First-principles data

| Compound | Space group | Method | Remark | top zone-centre optical mode [1/cm] |
|---|---|---|---|---|
| ZnTeO4 | P2/c | r2SCAN | without LO-TO splitting | 787 |